DFT results

YZn12 (space group I4/mmm)
functional: r2SCAN
average Bader volume per Y atom: 16.1 Å³
average Bader volume per Zn atom: 15.0 Å³

Na3La3SnS8 (space group R-3m)
functional: r2SCAN+rVV10
calculated lowest direct bandgap: 1.27 eV
bandgap calculated with spin–orbit coupling (SOC): 1.22 eV

WCoRu2 (space group P4/mmm)
functional: r2SCAN
average Bader charge of W: 0.87 e
average Bader charge of Co: -0.07 e
average Bader charge of Ru: -0.40 e

Tl2AgSbCl6 (space group P21/c)
functional: r2SCAN+rVV10
average Bader volume per Tl atom: 31.0 Å³
average Bader volume per Ag atom: 18.5 Å³
average Bader volume per Sb atom: 18.3 Å³
average Bader volume per Cl atom: 29.6 Å³

K2(NH3)H2 (space group Cm)
functional: r2SCAN+rVV10 shifted to the HSE06 gap
absorption threshold for vertical transitions at α = 1 μm⁻¹: 4.59 eV
calculated absorption onset energy minus bandgap: 0.06 eV
absorption threshold for vertical transitions at α = 10 μm⁻¹: 4.88 eV
linear absorption coefficient (direct transitions, 589 nm): 0.00 per μm
ideal PCE at 0.5 μm absorber thickness (direct transitions only): 0.0 %

CsErMnCl6 (space group P312)
functional: r2SCAN+U+rVV10
valence-band hole effective mass within the ab plane: 9.9 m_0
effective mass of holes in the c direction: 18 m_0

CoTi4Se8 (space group C2/m)
functional: HSE06
calculated energy band gap: 0.00 eV

Sc2CrRh9 (space group P4/mmm)
functional: r2SCAN
bulk modulus: 214 GPa